Cs2SnGeBr3Cl3 in Pmmm by HSE06 (remark: doubtful: it includes the strain energy of another functional's geometry) → alloy formation enthalpy from the P4/mmm parent compounds Cs2SnGeBr6 and Cs2SnGeCl6 -7.432 meV/atom